Computed values

[rev-vdW-DF2] CH₄ adsorbed on the CH₃-precovered Al-terminated RuAl(100) surface (7.4 CH₃/nm²), 1.07 nm² cell: net Bader charge on the adsorbate = -0.01 e, work function change on adsorption = -0.01 eV, highest harmonic wavenumber of the adsorbate = 3060 cm-1
[transition-state theory on rev-vdW-DF2//r2SCAN+rVV10] clean Ru(0001), bis(ethylcyclopentadienyl)ruthenium adsorbed on a full inhibitor layer of methanethiol (bound by MeSH → CH3S* + ½ H2; 6.3 per nm²), 1.57 nm² cell, gas at 10 Pa (remark: not checked against measurements; with estimated vibrations): log10 of the equilibrium fractional coverage by the intact molecule, ignoring reactions (250 °C) = -10.6
[r2SCAN+rVV10] a-SiO₂ with a surface OH coverage of 4.1 per nm², reaction O-[C6H15Si]* + MoO2Cl2 → O-MoOCl2(O[C6H15Si])* at a full inhibitor layer of butyl(dimethylamino)dimethylsilane (bound by SiMe2(nBu)(NMe2) + H* → SiC6H15* + C2H7N; 2.1 per nm²), less one molecule per cell,, 1.45 nm² cell (remark: not checked against measurements; one patch of a glass that a learned potential made; the slab has a lower form): reaction energy (from the separated reactants to the adsorbed products) = -0.54 eV
[PBEsol on r2SCAN+rVV10 geometries] rutile TiO2, (101) film strained 25% of the way to the lattice of RhO2, space group P21/c, the ideal rutile cell's axes (remark: not checked against measurements): mean Born effective charge of Ti along a = 6.35 e, mean Born effective charge of Ti along b = 6.28 e, mean Born effective charge of Ti along c = 7.64 e, mean Born effective charge of O along a = -3.17 e, mean Born effective charge of O along b = -3.14 e, mean Born effective charge of O along c = -3.82 e
[ωB97X-D3(BJ)] gaseous Mn(O2CH)⁺, sextet, cation of: (formato)manganese: zero-point energy = 0.648 eV, lowest harmonic wavenumber = 328 cm-1, highest harmonic wavenumber = 3162 cm-1
[ωB97M-V//PBE0-D3(BJ)] gas-phase reaction TiF2Cl2 → TiF2Cl + Cl: bond dissociation enthalpy at 298 K = 367.4 kJ/mol, Gibbs energy of reaction at 298 K and 1 bar = 325 kJ/mol, Gibbs energy of reaction at 500 K and 1 bar = 296 kJ/mol, Gibbs energy of reaction at 700 K and 1 bar = 268 kJ/mol
[r2SCAN meta-GGA] F at the Σ5 [001] symmetric tilt grain boundary with (210) boundary plane in fcc Rh, interstitial, 3.1 solute atoms per nm² (remark: the solute changed the boundary's structure): shortest F-Rh distance = 2.18 Å, Bader charge of the F solute = -0.69 e, expansion normal to the boundary, relative to the clean one = 0.27 Å
[r2SCAN+rVV10] SiH3(NMe2) adsorbed on fluorinated bixbyite Y2O3(111), with 3.1 bridging F per nm², coverage 0.52 per nm², intact (remark: not checked against measurements): adsorption energy (negative if bound) = -1.48 eV
[r2SCAN meta-GGA] InGaZnO₄ with an amorphous structure, Zn atom (bonded to 4 O; 3.78 Å from the defect) at an O vacancy (charge 0; the missing O was bonded to 1 Ga and 3 Zn; nearest metals Zn at 1.7 Å, Zn at 1.8 Å, Ga at 1.8 Å, Zn at 2.6 Å and In at 3.4 Å) (remark: such values missed their lab check; a learned potential made the glass): quadrupole coupling C_Q of ⁶⁷Zn = 27.2 MHz, field-gradient asymmetry η = 0.65
[DFT-LDA] tetragonal (P42/nmc) ZrO2 with Ti on 6.25% of the cation sites, clamped to the polar phase's (111) plane at +3% biaxial strain, in its own lowest orientation, one quasi-random Zr30Ti2O64 cell (remark: the same calculation in r2SCAN+rVV10 missed its lab check; the polar phase is strongly distorted; the tetragonal cell is distorted, and is tetragonal only on average): energy relative to the polar Pca21 film = -12.3 meV per formula unit
[r2SCAN with half a core hole] amorphous mixed oxide of indium, gallium and zinc in the atomic proportions 1:2:1, O atom (of a hydroxyl; neighbours Ga at 1.87 Å (which has 4 O), In at 2.21 Å (6 O), Zn at 2.30 Å (5 O); H at 0.977 Å; 0.98 Å from the defect) at interstitial H (charge +1; as a hydroxyl; nearest metals Ga at 2.4 Å, Zn at 2.7 Å, In at 2.7 Å, Ga at 2.8 Å and In at 3.0 Å), 1 eV broadening, energy scale calibrated to ZnO's measured peak (remark: not checked against measurements; a learned potential made the glass): peak cross-section of the O K-edge absorption (1st of 2 peaks) = 1.46 Mb, peak cross-section of the O K-edge absorption (2nd of 2 peaks) = 1.02 Mb
[ωB97M-V//ωB97X-D3(BJ)] gaseous Os(OH)3, name: trihydroxoosmium (remark: a ground state's spin is unsure): change in the anion's energy on relaxing from the neutral's geometry = -0.18 eV